DFT results

Formula, Space group, Case, Theory, Remark, Arsenic-75 hyperfine tensor eigenvalue with the smallest absolute value [MHz], ⁷⁵As A-tensor principal value (second largest in magnitude) [MHz], Largest-magnitude principal value of the ⁷⁵As hyperfine tensor [MHz]
zinc-blende GaAs, F-43m, "vacancy of As, charge 0, spin 1/2, about Cs symmetry, nucleus: As with 4 Ga at 2.44 to 2.51 Å, 5.99 Å from the atom with the most spin, mean of 2 alike", HSE, this charge is never the stable one; the isotropic part lacks core polarization; in a test radical the isotropic part was over 25% off the all-electron value, 106, 107, 128